According to SOGGA, In2BiSbS6 (Pmn21, No. 31) has a mean atomic volume of 23.0 Å3/atom.

At the DFT-r2SCAN level, CdPbSnSe2Te (Imm2, No. 44) shows a mean atomic volume of 28.5 Å3/atom.